First-principles data

Crystal & Case & Method & Remark & Lowest removal energy found among the sites, with any ligands supplied by the surface [eV] \\
\hline
Br-adsorbed Ir(100) (θ = 6.8 Br/nm², initially adsorbate-free surface) & removal of one surface atom as Ir(g), 1.18 nm² cell & r2SCAN+rVV10 & not checked against measurements; an upper bound & 7.97 \\
4H-SiC(000-1):H (1 ML H on the top C layer) after substitution of 9.2 H nm⁻² by I & removal of one surface atom as CI4(g), 0.98 nm² cell & rev-vdW-DF2//r2SCAN+rVV10 & not checked against measurements; an upper bound; on the hexagonally stacked one of this polytype's two terraces; this coverage is unstable against its neighbours, or a lower structure was missed & 0.41 \\
initially bare InP(110), after adsorbing 12.2 Br per nm² & removal of one surface atom as PBr3(g), 1.47 nm² cell & r2SCAN+rVV10 & not checked against measurements; a rebuilt layer, which a real surface needn't reach; an upper bound & 3.11 \\
cubic TaN(100) + 7.8 F/nm² (adsorbed on the bare surface) & removal of one surface atom as TaF5(g), 0.77 nm² cell & r2SCAN+rVV10 & not checked against measurements; an upper bound; r2SCAN+rVV10's magnetism here may be an artefact; the starting surface has a lower form & 4.65 \\